At the GGA-PBEsol level, Ti3Pt4 [I4/mmm] shows a formation enthalpy of -0.82 eV/atom. According to r²SCAN, Fr2Rb3KH6 [Cm] has a formation enthalpy of -0.23 eV/atom. At the r2SCAN+D3(BJ) level, Hf2Cl4I3Br [P1] shows a formation enthalpy of -1.80 eV/atom. At the rVV10 level, In4Se3S [Cm] shows a formation enthalpy of -0.51 eV/atom. According to HSE06, Ba3HfZr2O9 [P-3m1] has a formation enthalpy of -3.43 eV/atom. According to PET-MAD-S 1.6 (machine-learned potential), Ru2N [Pnnm] has a formation enthalpy of 0.43 eV/atom. At the LDA level, Cs2NaAsBr2Cl4 [I4/mmm] shows a formation enthalpy of -1.62 eV/atom. At the r²SCAN level, CoRhAs2 [Pmn21] shows a formation enthalpy of -0.32 eV/atom. According to N12, LaZnGa [Imm2] has a formation enthalpy of -0.59 eV/atom. According to r²SCAN, CdSnO3 [R-3c] has a formation enthalpy of -1.62 eV/atom. At the GGA-PBEsol level, Pd9AlSn2 [P-3m1] shows a formation enthalpy of -0.56 eV/atom. According to HSE06, Hf2ZrAgN [P4/mmm] has a formation enthalpy of -0.75 eV/atom. At the MS1 level, Nb2CSb [R-3m] shows a formation enthalpy of -0.42 eV/atom. According to SevenNet-0 (machine-learned potential), Sr3PbO4 [Amm2] has a formation enthalpy of -2.33 eV/atom. At the r2SCAN-L level, Ti2VGe6 [C222] shows a formation enthalpy of -0.24 eV/atom. According to HSE06, FeCoB [Ima2] (remark: doubtful) has a formation enthalpy of -0.19 eV/atom. At the GGA-PBEsol level, Co6In2CN [Fm-3m] shows a formation enthalpy of -0.09 eV/atom. According to r²SCAN, Cr3SnGe2 [P6/mmm] has a formation enthalpy of 0.25 eV/atom. According to HSE06, WAu4 [R-3m] has a formation enthalpy of 0.24 eV/atom. According to r²SCAN, MoCoRh5Al [Pmmm] has a formation enthalpy of -0.33 eV/atom. At the RPA@r2SCAN level, zinc blende MgO shows a formation enthalpy of -2.91 eV/atom. As measured, MgO (phase not stated) has a formation enthalpy of -601.7 kJ/mol, or -3.1181 eV/atom (298 K, macrocrystalline). At the GGA-PBEsol level, Al3P2As [P-4m2] shows a formation enthalpy of -0.53 eV/atom. According to r²SCAN, NiSn3Pb [C2221] has a formation enthalpy of 0.03 eV/atom. At the r²SCAN level, B3AlAsSb3 [P3m1] shows a formation enthalpy of 0.31 eV/atom. According to HSE06, Be2RuH6 [Fm-3m] (remark: doubtful: it includes the strain energy of another functional's geometry) has a formation enthalpy of 0.07 eV/atom. According to r2SCAN+SOC, MgIr2Sn2 [P-3m1] has a formation enthalpy of -0.32 eV/atom. At the r²SCAN level, CsRb2ScP2O8 [P-3m1] shows a formation enthalpy of -2.78 eV/atom. According to MACE-MPA-0 (machine-learned potential), NiAg2Si [I4/mmm] has a formation enthalpy of 0.20 eV/atom. At the HSE06 level, InGa2PSb2 [I-4m2] shows a formation enthalpy of -0.23 eV/atom. According to SCAN+rVV10, Zr3Pt [Pm-3n] has a formation enthalpy of -0.75 eV/atom. At the MS0 level, Ti2NbGe3 [P-6m2] (remark: doubtful: it includes the strain energy of another functional's geometry) shows a formation enthalpy of -0.43 eV/atom. According to WC, CuInI4 [I-4] (remark: doubtful: it includes the strain energy of another functional's geometry) has a formation enthalpy of -0.57 eV/atom.